DFT results

With r2SCAN, we obtain for a complex of Li at the Zn position and a missing Zn atom (Li_{Zn}–V_{Zn}) in zinc-blende ZnSe (Cs-symmetric defect, net charge -1) a Li–Se separation averaged over 3 neighbours of the defect's lithium atom (64-site supercell, single-k-point sampling) of 2.463 angstrom and a net μ_spin of 0 Bohr magnetons.